crystal, symmetry, case, method, remark, result
trigonal Cd2AsCl, P3m1, +2% uniaxial strain along [0001], PBEsol, without LO-TO splitting, top zone-centre optical mode 216 cm-1
cubic NiVSi, F-43m, -, PBEsol, -, magnetic moment 0.31 Bohr magnetons per atom
Ni2SbBr, P-6m2, -, r2SCAN, doubtful: it relaxed to a cell whose proportions differ from the given one's by over 8%, formation enthalpy -0.04 eV atom⁻¹
rhombohedral Ca2N, R-3m, -, r2SCAN, -, formation enthalpy -0.91 eV atom⁻¹
orthorhombic Sn2GeSi, Pmm2, -, GFN1-xTB (tight binding), -, volume 27.6 Å^3/atom
SiZr2TiO8, I-4, -, WC, -, effective mass of electrons 2.13 m₀
BaAlBO3F2, P-62c, -, revPBE, doubtful: it includes the strain energy of another functional's geometry, formation enthalpy -3.02 eV atom⁻¹
orthorhombic SnSi2Ge3, Imm2, "+1% uniaxial strain along [001], other dimensions held", GFN1-xTB (tight binding), without LO-TO splitting, top zone-centre optical mode 344 cm-1